Computed values

- Al4GaB7N12 (space group P3m1): PET-OMat-S (machine-learned potential) shear modulus (Hill average) 163.8 GPa, Young's modulus (Hill average) 405.0 GPa, elastic constant C11 464.0 GPa, elastic constant C12 170.1 GPa, elastic constant C13 91.52 GPa, elastic constant C33 679.5 GPa
- Fe2PtNi (space group Pmmm), (110) surface, 8.5 Å film: WC (remark: doubtful: it includes the strain energy of another functional's geometry) surface energy 2.2 J/m2
- Cu$_{4}$NaS$_{3}$O (space group No. 156): DFT (PBE) density of states within about 0.4 eV of the Fermi level 0.291 states/eV per atom
- Ta$_{2}$O$_{5}$ (space group No. 65): DFT (r2SCAN) energy of formation -3.1 eV/atom; vs experimental value: Ta2O5 (phase not stated): formation enthalpy = -488.8 kcal/mol (298 K, combustion calorimetry)
- NbSiC2 (space group R3m), (11-20) surface, 6.4 Å film: SevenNet-l3i5 (machine-learned potential) surface energy 1.7 J/m2
- MnCoPd2 (space group Pmmm): DFT (PBE) density of states within about 0.2 eV of the Fermi level 0.838 states/eV per atom, mean Fermi velocity 3.041 10⁵ m/s, spin polarisation near the Fermi level -63.87 %, shear modulus (Hill average) 68.59 GPa, Young's modulus (Hill average) 179.2 GPa, largest spin moment on one atom 3.729 μB
- SnTiHfSiO$_{8}$ (space group No. 119): hybrid DFT (HSE06) calculated band gap 4.2 eV
- Mo$_{4}$Se$_{5}$STe$_{2}$, 2D slab: LAK (remark: doubtful) ionization energy 5.3 eV
- CdTiPAs (space group R3m): DFT (PBE) (remark: doubtful: it includes the strain energy of another functional's geometry) energy of formation -0.2 eV/atom
- (11$\bar{2}$0)-oriented AlIn$_{2}$NP$_{2}$ surface (space group No. 156), film thickness 5.8 Å: PBEsol+D3(BJ) calculated smallest direct gap 0.695 eV
- NbTaAl$_{2}$O$_{8}$ (space group No. 30), neutral V$_{\mathrm{Al}}$ (site 2 of 2), 48 atoms per supercell, pure elements as reference: DFT (PBE) defect formation energy 11.5 eV
- Zn$_{2}$MgO$_{3}$ (space group No. 156): DFT (PBEsol) volume 12 Å³/atom